Computed values

## monoclinic LaMg3Si2 (space group C2/m)
r2SCAN results
volume per atom: 22 Å^3/atom

## monoclinic Tl5Cu14Se10 (space group C2/m)
r2SCAN results
interband ε_2 averaged over 800–2500 nm: 3.8

## monoclinic KGeVS3 (space group P21/m)
r2SCAN results
hole effective mass along b: 0.42 mₑ
[101] hole mass: 0.56 mₑ
hole effective mass m_h* at 18° to the [10−1] axis: 17 mₑ

## monoclinic C6H18Cl4P2W (space group P21/c)
r2SCAN+rVV10 results
mean Bader basin volume V_Bader of W: 13.7 Å3
mean Bader basin volume V_Bader of C: 12.6 Å3
mean Bader basin volume V_Bader of P: 10.9 Å3
mean Bader basin volume V_Bader of H: 6.7 Å3
mean Bader basin volume V_Bader of Cl: 31.0 Å3